Simulation summary

* Pd$_6$NiBi [P4/mmm, no. 123]: HSE03 (remark: doubtful: the run may have ended in a false, metastable or unconverged electronic or spin state) magnetization M 0.28 μ_B/atom
* SnSe, sheet: SevenNet-0 (machine-learned potential) frequency of the lowest Γ-point optical mode (negative values denote imaginary frequencies) 16.88 cm⁻¹
* V5ReFe4 [P4/mmm]: DFT (r2SCAN) (remark: doubtful; without LO-TO splitting) maximum zone-center phonon frequency (no LO-TO splitting) 321 cm⁻¹
* Pt$_2$Cu$_3$Ga$_2$ [R3m, no. 160], +1.5% uniaxial strain along [0001]: WC electronic density of states near the Fermi level (within about 0.2 eV) 0.406 states/eV per atom
* FeZn$_6$ [Fm$\bar{3}$m, no. 225], spins ferromagnetic: AM05 electronic density of states near the Fermi level (within about 0.4 eV) 0.327 states/eV per atom, maximum site-projected spin moment 1.408 μ_B
* Ni2AuAgIn2 [Amm2]: MACE-MPA-0 (machine-learned potential) average volume per atom 18.9 Å^3/atom
* Al$_2$TeS$_4$ [C2/m, no. 12], +4.5% shear strain between [010] and [100]: GLLB-SC harmonic mean of the directional hole effective masses 1.131 mₑ
* Mg3Hg2STe4 [R3m]: HISS electron band mass 0.13 mₑ
* MgCo$_2$Sn [P4/mmm, no. 123]: mBEEF formation enthalpy -0.04 eV atom⁻¹
* ordered In$_{0.8}$Al$_{0.2}$As [Cm, no. 8], -0.75% biaxial strain in the (100) plane: MACE-MPA-0 (machine-learned potential) energy relative to the unstrained structure 0.934 meV atom⁻¹, mean in-plane stress σ$_∥$ (positive = tensile) -0.707 GPa
* NbAg$_8$ [I4/mmm, no. 139]: r2SCAN-L theoretical band gap 0.00 eV
* CaPd$_2$SiP [I4mm, no. 107], -1% uniaxial strain along [100]: DFT (r2SCAN) electronic density of states near the Fermi level (within about 0.2 eV) 0.417 states/eV per atom, energy relative to the unstrained structure 0.768 meV atom⁻¹, applied uniaxial stress (σ > 0 for tension) -1.367 GPa
* LaPd$_3$B [Pm$\bar{3}$m, no. 221]: TASK electronic density of states near the Fermi level (within about 0.2 eV) 0.714 states/eV per atom
* Pd5RhCo10 [C222]: PET-OMat-S (machine-learned potential) formation enthalpy 0.07 eV atom⁻¹
* BaAlAsPO$_8$ [P3m1, no. 156], +5.4% shear strain between [1-100] and [0001]: DFT (PBEsol) electronic density of states near the Fermi level (within about 0.4 eV) 0.516 states/eV per atom, energy relative to the unstrained structure 3.421 meV atom⁻¹, shear stress τ 1.468 GPa
* BaMg$_2$AgSi [I4mm, no. 107], +3% biaxial strain in the (001) plane, other dimensions held: DFT (PBEsol) (remark: doubtful: the average over energy may be far from the value at the Fermi level itself, and can even change the other way) electronic density of states near the Fermi level (within about 0.2 eV) 0.451 states/eV per atom
* YFe$_2$Al$_2$ [I4/mmm, no. 139]: DFT (PBEsol) transverse acoustic velocity v$_T$ in polycrystalline form 2.893 km s⁻¹, Debye characteristic temperature from elastic data 384.0 K
* CuSiO$_3$ (copper(II) metasilicate) [Pmma, no. 51]: PBEsol+DMFT (remark: not the ground state) maximum PM-phase persistent d-shell moment 0.858 μ_B, largest equal-time local magnetic moment of any d shell 0.937 μ_B
* C$_4$H$_{14}$F$_2$CoN$_2$O$_6$ [P2$_1$/c, no. 14]: PET-OMat-S (machine-learned potential) bulk modulus B 14 GPa
* Nb5Ir4Pd [P4/mmm]: DFT (PBEsol) electronic density of states near the Fermi level (within about 0.2 eV) 0.812 states/eV per atom
* Lu6Bi2O [Fm-3m]: AM05 (remark: doubtful: it includes the strain energy of another functional's geometry) formation enthalpy -0.84 eV atom⁻¹
* Zr3TiO8 [P-43m]: DFT (PBEsol) Poisson's ratio (Hill) 0.393, polycrystalline P-wave velocity 7.150 km s⁻¹, transverse acoustic velocity v$_T$ in polycrystalline form 3.002 km s⁻¹, Debye characteristic temperature from elastic data 457.6 K
* AgCu$_2$Al$_4$ [R$\bar{3}$m, no. 166], at 2 GPa: EAM (force field) average volume per atom 15.2 Å^3/atom
* Ca$_2$Ir$_3$Si [R$\bar{3}$m, no. 166]: hybrid DFT (HSE06) (remark: doubtful: it includes the strain energy of another functional's geometry) formation enthalpy -0.68 eV atom⁻¹
* MoW$_2$Al$_6$ [C222, no. 21], at 6 GPa: PBEsol+DMFT maximum PM-phase persistent d-shell moment 0.194 μ_B, largest equal-time local magnetic moment of any d shell 1.762 μ_B, effective mass enhancement 1.042
* Ti$_2$Nb$_4$Ni$_9$ [Cm, no. 8]: HSE12s theoretical band gap 0.00 eV
* Mg$_2$LaTaO$_6$ [C2/m, no. 12]: MACE-MPA-0 (machine-learned potential) (remark: without LO-TO splitting) maximum zone-center phonon frequency (no LO-TO splitting) 767 cm⁻¹
* Ta$_3$Zr$_2$Fe$_2$ [C2/m, no. 12], -2.4% biaxial strain in the (001) plane: DFT (PBEsol) electronic density of states near the Fermi level (within about 0.2 eV) 0.804 states/eV per atom, energy relative to the unstrained structure 13.02 meV atom⁻¹, mean in-plane stress σ$_∥$ (positive = tensile) -5.499 GPa
* InGeTe$_2$ [R$\bar{3}$m, no. 166]: BEEF-vdW electronic density of states near the Fermi level (within about 0.4 eV) 0.401 states/eV per atom
* BaCrS$_2$ [P4/nmm, no. 129], -1.5% biaxial strain in the (001) plane: hybrid DFT (HSE06) maximum site-projected spin moment 3.543 μ_B
* Rh$_2$CoPtAl$_4$ [R$\bar{3}$m, no. 166], +2% biaxial strain in the (0001) plane: hybrid DFT (HSE06) magnetization M 0.23 μ_B/atom
* TaRu$_7$ [Fm$\bar{3}$m, no. 225]: MS2 electronic density of states near the Fermi level (within about 0.2 eV) 0.964 states/eV per atom